α-cristobalite SiO2(101) with 4.9 single silanols per nm², band of the Si-O stretch of O bonded to Hf and Si (mixed with the Hf-O stretch of O bonded to Hf and Si; one mode per cell) at the reacting site after the step O-HfCl3* + H2Se → O-HfCl2(SeH)* + HCl (earlier: HfCl4 binds at O-H and loses Cl as HCl), 1.6 nm² cell
functional: rev-vdW-DF2
remark: such values missed their lab check in r2SCAN+rVV10; the product may have lower forms
wave number (harmonic): 994 cm-1